Relaxed structures from a DFT study of interstitial B at the 30° Shockley partial in Ge (Fd-3m)

They can include metastable forms and reference structures, such as a clean host or a free molecule. Learned potentials proposed many of the starting structures, and made any amorphous part.

The defect in the dipole's cell (BGe576, charge +1), relaxed in r2SCAN:
577
Lattice="21.4749 -19.7064 0.976 20.3655 19.7064 -0.8394 0 0 16.0607" pbc="T T T"
Ge 12.514 9.423 -0.335
Ge 28.777 10.238 -0.287
Ge 17.223 6.145 -0.162
Ge 26.494 6.961 -0.189
Ge 26.473 9.411 -0.199
Ge 14.851 10.243 -0.218
Ge 14.876 12.717 -0.197
Ge 21.942 2.859 -0.053
Ge 17.277 3.686 -0.093
Ge 24.244 3.685 -0.079
Ge 24.188 6.138 -0.137
Ge 19.544 6.959 -0.134
Ge 19.525 9.417 -0.15
Ge 21.845 10.234 -0.145
Ge 21.853 12.692 -0.116
Ge 17.218 13.519 -0.126
Ge 24.168 13.513 -0.143
Ge 24.205 15.97 -0.077
Ge 17.277 15.98 -0.048
Ge 19.617 16.808 -0.023
Ge 19.752 -0.418 0.085
Ge 15.199 0.403 0.074
Ge 22.054 0.404 0.059
Ge 12.934 -0.432 0.155
Ge 12.97 -2.904 0.287
Ge 26.898 -2.86 0.27
Ge 29.333 -6.943 0.427
Ge 10.749 -6.307 0.459
Ge 31.666 -6.084 0.53
Ge 10.742 -3.899 0.459
Ge 31.679 -3.585 0.469
Ge 8.414 -7.033 0.581
Ge 6.142 -2.897 0.701
Ge 34.044 -2.826 0.889
Ge 6.202 -0.411 0.874
Ge 3.946 0.428 0.97
Ge 41.271 -0.424 1.102
Ge 38.979 0.418 1.158
Ge 4.233 2.886 1.202
Ge 6.602 3.687 1.282
Ge 34.256 -0.38 1.365
Ge 6.648 6.155 1.369
Ge 34.56 3.772 1.503
Ge 34.586 6.209 1.544
Ge 8.997 6.941 1.581
Ge 11.346 10.271 1.642
Ge 32.258 2.997 1.738
Ge 13.711 6.136 1.748
Ge 29.961 6.996 1.661
Ge 29.948 9.438 1.691
Ge 9.597 -0.656 1.795
Ge 11.434 2.809 1.754
Ge 13.754 3.669 1.833
Ge 27.666 6.156 1.807
Ge 16.039 6.961 1.827
Ge 16.028 9.426 1.804
Ge 25.313 10.228 1.818
Ge 25.313 12.677 1.844
Ge 18.457 2.862 1.939
Ge 25.416 2.866 1.929
Ge 20.769 3.68 1.943
Ge 27.705 3.704 1.863
Ge 20.711 6.137 1.883
Ge 23.024 6.956 1.871
Ge 23.002 9.41 1.858
Ge 18.358 10.236 1.854
Ge 18.376 12.697 1.883
Ge 20.702 13.517 1.901
Ge 30.096 -0.39 2.025
Ge 25.563 0.412 2.006
Ge 20.754 15.975 1.974
Ge 23.076 16.806 1.955
Ge 16.289 -0.421 2.134
Ge 23.261 -0.418 2.056
Ge 11.747 0.381 2.135
Ge 18.59 0.408 2.09
Ge 18.762 -16.818 2.196
Ge 21.086 -15.987 2.174
Ge 21.137 -13.528 2.248
Ge 21.071 -3.69 2.209
Ge 16.423 -2.878 2.226
Ge 23.384 -2.871 2.213
Ge 16.527 -12.686 2.309
Ge 23.464 -12.709 2.264
Ge 16.527 -10.236 2.334
Ge 23.481 -10.247 2.297
Ge 18.839 -9.419 2.293
Ge 25.811 -9.433 2.345
Ge 18.815 -6.965 2.28
Ge 25.8 -6.969 2.324
Ge 14.174 -6.168 2.347
Ge 21.129 -6.146 2.269
Ge 14.13 -3.713 2.292
Ge 28.09 -3.68 2.321
Ge 28.128 -6.146 2.406
Ge 9.582 -3.013 2.433
Ge 30.409 -2.817 2.401
Ge 32.242 0.644 2.379
Ge 30.493 -10.278 2.511
Ge 11.897 -9.463 2.456
Ge 11.883 -7.024 2.48
Ge 32.844 -6.948 2.573
Ge 7.257 -6.222 2.607
Ge 7.277 -3.782 2.654
Ge 35.193 -6.165 2.783
Ge 7.572 0.372 2.802
Ge 35.244 -3.699 2.87
Ge 37.61 -2.899 2.949
Ge 2.83 -0.427 2.969
Ge 0.547 0.417 3.024
Ge 37.89 -0.44 3.171
Ge 35.637 0.402 3.283
Ge 7.799 2.821 3.272
Ge 35.699 2.886 3.451
Ge 10.175 6.079 3.625
Ge 33.43 7.015 3.568
Ge 10.171 3.582 3.687
Ge 31.094 3.89 3.705
Ge 31.093 6.295 3.69
Ge 12.51 6.937 3.727
Ge 12.515 9.422 3.679
Ge 28.788 10.236 3.726
Ge 26.5 6.972 3.819
Ge 26.477 9.422 3.815
Ge 14.853 10.237 3.802
Ge 14.879 12.708 3.827
Ge 14.95 2.853 3.886
Ge 28.866 2.894 3.868
Ge 17.271 3.68 3.925
Ge 24.247 3.686 3.931
Ge 17.216 6.142 3.855
Ge 24.196 6.141 3.876
Ge 19.54 6.956 3.882
Ge 19.524 9.416 3.865
Ge 21.845 10.235 3.869
Ge 21.859 12.694 3.898
Ge 17.218 13.512 3.896
Ge 24.178 13.514 3.87
Ge 24.224 15.973 3.935
Ge 28.892 0.424 3.993
Ge 21.946 2.862 3.961
Ge 17.277 15.972 3.975
Ge 19.612 16.805 3.999
Ge 19.796 -0.415 4.088
Ge 26.633 -0.417 4.075
Ge 15.077 0.4 4.123
Ge 22.095 0.408 4.06
Ge 22.223 -16.818 4.17
Ge 17.636 -15.978 4.229
Ge 24.562 -15.988 4.195
Ge 17.596 -3.696 4.234
Ge 24.559 -3.698 4.246
Ge 19.899 -2.87 4.205
Ge 12.768 -0.457 4.233
Ge 17.673 -13.521 4.294
Ge 24.62 -13.527 4.275
Ge 19.989 -12.701 4.266
Ge 26.96 -12.716 4.342
Ge 19.995 -10.243 4.297
Ge 22.315 -9.427 4.301
Ge 15.348 -6.971 4.343
Ge 22.293 -6.969 4.287
Ge 24.615 -6.156 4.315
Ge 17.654 -6.149 4.289
Ge 12.973 -2.905 4.309
Ge 26.873 -2.864 4.284
Ge 13.07 -10.261 4.433
Ge 26.986 -10.246 4.367
Ge 15.37 -9.42 4.351
Ge 29.334 -6.95 4.44
Ge 29.325 -9.434 4.49
Ge 10.702 -6.174 4.484
Ge 31.672 -6.096 4.54
Ge 10.684 -3.711 4.492
Ge 31.687 -3.601 4.476
Ge 8.408 -7.023 4.598
Ge 6.185 -2.931 4.708
Ge 6.392 -0.462 4.825
Ge 34.077 -2.861 4.876
Ge 4.086 0.405 4.943
Ge 32.306 0.638 4.942
Ge 41.249 -0.431 5.162
Ge 38.975 0.418 5.22
Ge 4.253 2.874 5.208
Ge 34.446 -0.43 5.263
Ge 6.615 3.676 5.278
Ge 6.656 6.147 5.374
Ge 34.588 3.78 5.478
Ge 34.595 6.216 5.548
Ge 32.292 2.995 5.616
Ge 9.002 6.937 5.591
Ge 29.94 7.034 5.722
Ge 29.941 9.468 5.735
Ge 11.346 10.268 5.658
Ge 11.403 2.791 5.784
Ge 13.7 6.123 5.768
Ge 27.652 6.167 5.826
Ge 16.032 6.952 5.847
Ge 16.026 9.419 5.824
Ge 25.311 10.225 5.835
Ge 30.252 -0.374 5.922
Ge 13.737 3.651 5.854
Ge 27.69 3.714 5.86
Ge 20.714 6.138 5.896
Ge 23.025 6.955 5.883
Ge 23.001 9.409 5.873
Ge 18.358 10.231 5.871
Ge 18.38 12.692 5.901
Ge 25.308 12.674 5.866
Ge 20.706 13.515 5.916
Ge 18.462 2.863 5.952
Ge 25.402 2.87 5.952
Ge 20.772 3.682 5.957
Ge 20.761 15.974 5.989
Ge 23.086 16.807 5.966
Ge 16.328 -0.422 6.101
Ge 23.216 -0.421 6.109
Ge 18.619 0.409 6.075
Ge 25.502 0.415 6.072
Ge 18.766 -16.816 6.213
Ge 21.088 -15.982 6.195
Ge 21.065 -3.692 6.229
Ge 16.429 -2.877 6.233
Ge 23.376 -2.875 6.233
Ge 21.137 -13.524 6.266
Ge 16.535 -12.681 6.316
Ge 23.463 -12.702 6.283
Ge 16.529 -10.232 6.348
Ge 23.482 -10.241 6.313
Ge 18.84 -9.418 6.31
Ge 18.812 -6.964 6.3
Ge 25.805 -6.961 6.338
Ge 21.125 -6.148 6.288
Ge 14.137 -3.714 6.314
Ge 28.096 -3.664 6.328
Ge 11.574 0.355 6.257
Ge 11.898 -9.461 6.443
Ge 25.813 -9.427 6.362
Ge 11.889 -7.025 6.444
Ge 14.181 -6.167 6.356
Ge 28.138 -6.136 6.415
Ge 30.43 -2.808 6.4
Ge 30.494 -10.283 6.525
Ge 32.841 -6.951 6.59
Ge 7.25 -6.23 6.634
Ge 9.549 -3.003 6.583
Ge 7.255 -3.792 6.705
Ge 35.189 -6.169 6.805
Ge 35.24 -3.701 6.89
Ge 2.888 -0.425 6.943
Ge 7.388 0.41 6.926
Ge 37.601 -2.899 6.969
Ge 0.598 0.415 7.02
Ge 37.814 -0.435 7.215
Ge 9.527 -0.65 7.257
Ge 35.54 0.434 7.312
Ge 7.763 2.844 7.306
Ge 35.682 2.905 7.454
Ge 10.166 6.084 7.645
Ge 33.437 7.022 7.576
Ge 10.153 3.589 7.709
Ge 31.116 3.769 7.669
Ge 31.13 6.219 7.691
Ge 12.505 6.937 7.744
Ge 12.514 9.422 7.695
Ge 26.488 6.967 7.841
Ge 26.47 9.416 7.834
Ge 14.851 10.24 7.82
Ge 28.774 10.246 7.758
Ge 14.878 12.714 7.848
Ge 29.009 0.458 7.919
Ge 14.964 2.852 7.898
Ge 28.847 2.912 7.874
Ge 17.278 3.686 7.939
Ge 17.223 6.145 7.87
Ge 24.184 6.142 7.896
Ge 19.545 6.958 7.898
Ge 19.525 9.416 7.883
Ge 21.845 10.234 7.886
Ge 21.853 12.692 7.917
Ge 17.22 13.515 7.911
Ge 24.169 13.512 7.889
Ge 21.938 2.86 7.98
Ge 24.238 3.688 7.952
Ge 17.279 15.976 7.992
Ge 24.205 15.969 7.957
Ge 19.618 16.807 8.014
Ge 19.75 -0.417 8.121
Ge 26.718 -0.423 8.066
Ge 15.2 0.403 8.104
Ge 22.05 0.405 8.1
Ge 22.234 -16.819 8.183
Ge 17.633 -15.979 8.244
Ge 24.573 -15.991 8.202
Ge 19.891 -2.871 8.225
Ge 12.935 -0.431 8.185
Ge 17.668 -13.522 8.309
Ge 24.625 -13.529 8.285
Ge 19.986 -12.702 8.284
Ge 19.996 -10.244 8.313
Ge 22.316 -9.426 8.318
Ge 22.298 -6.967 8.302
Ge 24.621 -6.152 8.329
Ge 17.643 -6.149 8.307
Ge 17.588 -3.693 8.252
Ge 24.562 -3.693 8.262
Ge 12.971 -2.903 8.319
Ge 26.886 -2.872 8.299
Ge 26.966 -12.724 8.352
Ge 26.987 -10.251 8.38
Ge 13.055 -10.238 8.449
Ge 15.366 -9.425 8.367
Ge 15.337 -6.975 8.362
Ge 29.325 -9.436 8.503
Ge 29.329 -6.95 8.454
Ge 10.749 -6.304 8.492
Ge 10.741 -3.897 8.491
Ge 31.672 -3.602 8.488
Ge 8.413 -7.027 8.619
Ge 31.667 -6.1 8.558
Ge 32.167 0.614 8.646
Ge 6.142 -2.899 8.733
Ge 34.053 -2.871 8.899
Ge 6.201 -0.413 8.909
Ge 3.944 0.427 9.01
Ge 41.273 -0.427 9.161
Ge 38.98 0.414 9.23
Ge 4.232 2.885 9.236
Ge 34.387 -0.43 9.341
Ge 6.602 3.686 9.314
Ge 6.647 6.154 9.401
Ge 34.602 3.755 9.51
Ge 34.582 6.202 9.563
Ge 8.996 6.939 9.612
Ge 32.272 3.03 9.722
Ge 29.956 7 9.718
Ge 29.947 9.443 9.739
Ge 11.346 10.267 9.673
Ge 9.598 -0.655 9.825
Ge 11.434 2.809 9.785
Ge 13.711 6.136 9.779
Ge 27.659 6.164 9.839
Ge 16.028 9.424 9.84
Ge 13.754 3.67 9.864
Ge 27.694 3.713 9.89
Ge 20.711 6.137 9.916
Ge 16.039 6.96 9.86
Ge 23.023 6.956 9.905
Ge 23.001 9.41 9.891
Ge 18.358 10.236 9.887
Ge 25.313 10.227 9.852
Ge 18.375 12.697 9.92
Ge 25.314 12.677 9.877
Ge 20.702 13.516 9.935
Ge 30.082 -0.432 10.044
Ge 18.457 2.862 9.971
Ge 25.407 2.868 9.963
Ge 20.768 3.681 9.976
Ge 20.752 15.975 10.011
Ge 23.075 16.805 9.989
Ge 23.254 -0.419 10.103
Ge 18.587 0.407 10.125
Ge 25.555 0.415 10.066
Ge 18.764 -16.819 10.228
Ge 21.088 -15.988 10.207
Ge 21.069 -3.692 10.243
Ge 23.383 -2.873 10.249
Ge 16.287 -0.421 10.166
Ge 11.748 0.381 10.165
Ge 21.137 -13.528 10.281
Ge 16.528 -12.694 10.334
Ge 23.465 -12.709 10.296
Ge 23.482 -10.246 10.328
Ge 18.838 -9.423 10.324
Ge 18.814 -6.967 10.312
Ge 21.128 -6.148 10.301
Ge 14.13 -3.713 10.324
Ge 16.422 -2.878 10.258
Ge 16.524 -10.241 10.363
Ge 25.812 -9.432 10.376
Ge 25.801 -6.966 10.355
Ge 14.174 -6.168 10.379
Ge 28.133 -6.148 10.435
Ge 28.087 -3.679 10.352
Ge 30.433 -2.863 10.448
Ge 30.492 -10.279 10.543
Ge 11.898 -9.463 10.489
Ge 11.883 -7.023 10.512
Ge 9.582 -3.012 10.465
Ge 32.843 -6.952 10.607
Ge 7.256 -6.22 10.645
Ge 7.278 -3.781 10.687
Ge 35.184 -6.152 10.824
Ge 7.576 0.373 10.833
Ge 35.223 -3.676 10.931
Ge 37.594 -2.897 10.982
Ge 2.828 -0.429 11.011
Ge 0.544 0.416 11.075
Ge 32.132 0.712 11.136
Ge 37.81 -0.435 11.225
Ge 7.8 2.822 11.303
Ge 35.531 0.421 11.398
Ge 35.69 2.902 11.495
Ge 33.439 6.999 11.599
Ge 10.172 3.582 11.718
Ge 10.175 6.08 11.656
Ge 31.119 6.237 11.715
Ge 12.514 9.423 11.712
Ge 31.112 3.804 11.814
Ge 12.51 6.938 11.758
Ge 26.477 9.419 11.849
Ge 14.85 10.244 11.834
Ge 28.789 10.234 11.77
Ge 14.948 2.853 11.916
Ge 28.848 2.903 11.896
Ge 17.216 6.14 11.886
Ge 24.196 6.141 11.91
Ge 19.539 6.956 11.914
Ge 26.501 6.969 11.859
Ge 19.524 9.415 11.897
Ge 21.844 10.234 11.901
Ge 14.871 12.718 11.864
Ge 21.86 12.693 11.93
Ge 17.212 13.52 11.928
Ge 24.178 13.514 11.902
Ge 21.947 2.861 11.994
Ge 17.27 3.679 11.956
Ge 24.249 3.686 11.97
Ge 17.263 15.982 12.013
Ge 24.225 15.972 11.966
Ge 19.602 16.807 12.031
Ge 19.794 -0.416 12.123
Ge 26.688 -0.419 12.106
Ge 22.092 0.407 12.102
Ge 28.969 0.452 12.107
Ge 22.219 -16.818 12.206
Ge 24.56 -15.988 12.228
Ge 19.897 -2.872 12.238
Ge 15.074 0.4 12.154
Ge 17.638 -15.981 12.261
Ge 17.666 -13.525 12.327
Ge 24.619 -13.526 12.307
Ge 19.985 -12.703 12.298
Ge 19.994 -10.244 12.329
Ge 22.315 -9.426 12.333
Ge 22.296 -6.967 12.318
Ge 17.651 -6.153 12.32
Ge 24.621 -6.152 12.348
Ge 17.594 -3.699 12.265
Ge 24.568 -3.694 12.28
Ge 12.972 -2.905 12.341
Ge 26.889 -2.865 12.325
Ge 12.767 -0.457 12.264
Ge 26.959 -12.716 12.374
Ge 26.986 -10.245 12.399
Ge 15.368 -9.429 12.382
Ge 15.346 -6.977 12.374
Ge 13.07 -10.273 12.462
Ge 29.324 -9.434 12.522
Ge 29.333 -6.95 12.473
Ge 10.701 -6.175 12.516
Ge 10.684 -3.712 12.523
Ge 31.693 -3.619 12.534
Ge 8.409 -7.024 12.634
Ge 31.669 -6.109 12.575
Ge 6.185 -2.928 12.739
Ge 34.036 -2.784 12.92
Ge 6.398 -0.461 12.855
Ge 4.096 0.406 12.973
Ge 41.209 -0.427 13.198
B 32.266 0.675 13.228
Ge 4.255 2.875 13.239
Ge 34.149 -0.299 13.336
Ge 38.917 0.418 13.273
Ge 6.616 3.678 13.309
Ge 6.657 6.149 13.405
Ge 34.544 3.735 13.526
Ge 34.57 6.18 13.588
Ge 9.002 6.938 13.622
Ge 32.3 2.76 13.676
Ge 11.346 10.27 13.69
Ge 11.403 2.791 13.815
Ge 13.7 6.124 13.799
Ge 29.964 6.985 13.762
Ge 29.952 9.431 13.761
Ge 13.736 3.652 13.884
Ge 27.704 3.703 13.92
Ge 20.713 6.137 13.927
Ge 27.662 6.155 13.859
Ge 16.031 6.952 13.876
Ge 23.025 6.955 13.916
Ge 16.025 9.419 13.851
Ge 23.001 9.408 13.904
Ge 18.357 10.232 13.9
Ge 25.311 10.224 13.867
Ge 18.379 12.694 13.928
Ge 25.308 12.673 13.897
Ge 20.705 13.516 13.945
Ge 30.476 -0.259 13.971
Ge 18.461 2.862 13.982
Ge 25.414 2.866 13.983
Ge 20.772 3.682 13.988
Ge 20.759 15.975 14.016
Ge 23.084 16.807 13.993
Ge 16.324 -0.423 14.132
Ge 23.241 -0.421 14.135
Ge 18.613 0.408 14.106
Ge 25.54 0.411 14.111
Ge 21.078 -15.983 14.227
Ge 18.75 -16.816 14.255
Ge 21.134 -13.523 14.299
Ge 16.515 -12.706 14.35
Ge 23.462 -12.698 14.314
Ge 23.487 -10.235 14.344
Ge 18.832 -9.428 14.342
Ge 18.809 -6.971 14.331
Ge 21.123 -6.151 14.319
Ge 14.135 -3.717 14.344
Ge 21.067 -3.694 14.259
Ge 16.427 -2.879 14.264
Ge 23.38 -2.875 14.264
Ge 11.575 0.355 14.288
Ge 16.519 -10.251 14.379
Ge 25.82 -9.415 14.393
Ge 25.82 -6.944 14.371
Ge 14.18 -6.172 14.386
Ge 28.157 -6.108 14.448
Ge 28.139 -3.624 14.368
Ge 30.478 -2.733 14.439
Ge 11.899 -9.471 14.473
Ge 11.888 -7.033 14.473
Ge 30.494 -10.281 14.557
Ge 32.839 -6.949 14.627
Ge 9.55 -3.002 14.614
Ge 7.249 -6.227 14.665
Ge 7.255 -3.79 14.735
Ge 35.176 -6.137 14.831
Ge 35.212 -3.659 14.926
Ge 37.577 -2.883 15.003
Ge 2.889 -0.424 14.963
Ge 0.599 0.417 15.035
Ge 7.393 0.411 14.955
Ge 9.529 -0.649 15.288
Ge 37.694 -0.413 15.251
Ge 7.765 2.845 15.336
Ge 35.384 0.459 15.382
Ge 35.656 2.915 15.517
Ge 33.43 7.007 15.616
Ge 10.154 3.59 15.739
Ge 31.172 3.661 15.722
Ge 10.167 6.085 15.675
Ge 31.15 6.13 15.721
Ge 12.505 6.939 15.774
Ge 14.963 2.852 15.928
Ge 28.876 2.886 15.921
Ge 29.115 0.441 15.965
Ge 26.797 -0.41 16.085
Ge 22.232 -16.818 16.211
Ge 24.572 -15.99 16.23
Ge 17.613 -15.981 16.284
Ge 17.66 -13.524 16.345
Ge 24.626 -13.528 16.314
Ge 19.98 -12.703 16.315
Ge 19.995 -10.244 16.344
Ge 22.316 -9.424 16.348
Ge 22.302 -6.965 16.331
Ge 17.641 -6.151 16.336
Ge 17.587 -3.695 16.281
Ge 24.574 -3.687 16.29
Ge 19.891 -2.873 16.253
Ge 26.967 -12.722 16.382
Ge 26.989 -10.249 16.411
Ge 15.361 -9.433 16.398
Ge 15.335 -6.981 16.391
Ge 24.625 -6.147 16.36
Ge 13.051 -10.251 16.479
Ge 29.326 -9.43 16.533
